Simulation summary

According to r²SCAN+SOC, n-type conduction in Cu₂InGaS₄ (I4̄2m, #121) (remark: The undoped crystal's own electrons and holes change the coefficient by 10 μV/K or more up to 10¹⁸ per cm³ at 900 K, and the second set's often at heavier doping and lower temperature too. Those values hang on the gap, and on giving electrons and holes the same relaxation time. r2SCAN usually makes a gap too narrow. HSE06 gives these bands a gap of 1.42 eV) has a Seebeck coefficient at 900 K (doping 1e+18 per cm³) of -260 μV/K, a Seebeck coefficient at 900 K (doping 1e+19 per cm³) of -215 μV/K and a Seebeck coefficient at 900 K (doping 1e+20 per cm³) of -99 μV/K.